Computed values

Task: estimate the PBEsol on HSE06 geometries result for a nearest-neighbor Ga$_{\mathrm{Hf}}$–W$_{\mathrm{Hf}}$ pair in ordered Hf$_{0.5}$Zr$_{0.5}$O$_2$ in Pc (polar orthorhombic phase, Hf and Zr in alternate (001) planes, charge 0, spin 1/2, about C1 symmetry, nucleus: Zr with 7 O at 2.02 to 2.32 Å, 3.46 Å from the atom with the most spin) (remark: hardly checked against measurements for such a metal; the isotropic part is numerically unsure by about 3 MHz; the isotropic part lacks core polarization).
Answer: a$_{iso}$(⁹¹Zr) -12.6 MHz

Task: estimate the PBEsol on HSE06 geometries result for a nearest-neighbor Al$_{\mathrm{Zr}}$–Al$_{\mathrm{Zr}}$ pair in monoclinic ZrO$_2$ (charge -1, spin 1/2, about C1 symmetry, nucleus: Zr with 7 O at 2.09 to 2.25 Å, 3.42 Å from the atom with the most spin) (remark: this charge is never the stable one; the isotropic part is numerically unsure by about 3 MHz; the isotropic part lacks core polarization).
Answer: a$_{iso}$(⁹¹Zr) 3.53 MHz